Calculated properties

Within r²SCAN, LaZnAsN (R3m) is found to have an absorptive part of the interband relative permittivity at 0.5 eV of 26, an absorptive part of the interband relative permittivity at 0.75 eV of 19, an absorptive part of the interband relative permittivity at 1 eV of 7.6, an absorptive part of the interband relative permittivity at 1.25 eV of 8.7, an absorptive part of the interband relative permittivity at 1.5 eV of 11 and an absorptive part of the interband relative permittivity at 2 eV of 3.3.
intermetallic WCrIr2 (I4/mmm) was studied in r²SCAN, where its Drude plasma frequency equals 5.20 eV, its Fermi velocity v_F (rms) equals 4.94 ×10⁵ m/s, its resistivity–mean free path product (ρλ) equals 9.82 ×10⁻¹⁶ Ω m², its minimum plasma energy ħω_p equals 4.55 eV, its Drude plasma energy (maximum over directions) equals 5.50 eV and its ρλ product along the best axis equals 8.77 ×10⁻¹⁶ Ω m².
Within r²SCAN, the barium aluminum germanide BaAl3Ge2 (C2/m) is found to have a number of electrons in occupied 4p states per Ge atom of 3.3 and a normalized first moment of the occupied Ge 4p projected density of states about E_F of -2.96 eV.
Within r²SCAN, Ir2O5 (C2/c) is found to have an average Bader volume of Ir of 11.3 Å^3 and an average Bader volume of O of 10.3 Å^3.
V5FeRu4 (P4/mmm) was studied in r²SCAN, where its resistivity–mean free path product along the worst axis equals 10.8 ×10⁻¹⁶ Ω m² and its transport spin polarization P_t equals 36 %.
Y3CuAl3Sn2 (P-62m) was studied in r²SCAN, where its number of electrons in occupied 4d states per Y atom equals 2.2, its normalized first moment of the occupied Y 4d projected density of states about E_F equals -2.32 eV, its number of electrons in occupied 3d states per Cu atom equals 9.7, its normalized first moment of the occupied Cu 3d projected density of states about E_F equals -3.75 eV, its number of electrons in occupied 3p states per Al atom equals 2.3 and its normalized first moment of the occupied Al 3p projected density of states about E_F equals -3.31 eV.
rubidium magnesium chloride (P63/mmc) was studied in HSE, where its calculated minimum direct band gap equals 6.45 eV and its calculated E_gap with SO coupling equals 6.45 eV.
Within r²SCAN, ScNi2B2 (I4/mmm) is found to have a local magnetic moment on Ni of 0.12 μB.